| formula | case | theory | remark | Fermi-referenced Ni 2p3/2 XPS binding energy calibrated to a single measured peak [eV] | Ni 2p3/2 chemical shift referenced to the substrate's own Ni 2p3/2 line [eV] | initial-state part of BE(Ni 2p3/2) − BE(substrate Ni 2p3/2) [eV] | Ni 2p3/2 core-level shift from the substrate line (final-state part only) [eV] |
|---|---|---|---|---|---|---|---|
| pristine NiAl (110) facet | surface Ni atom (bonded to 6 Al and 4 Ni, and to S of the adsorbate; 0.1 Å above the adsorbate-free surface's top heavy atom) beside intact adsorbed MeSH, surface coverage 1.08 nm⁻² | r2SCAN ΔSCF on r2SCAN+rVV10 geometries | its lab check passed, but had no case like this | 852.81 | -0.06 | 0.07 | -0.13 |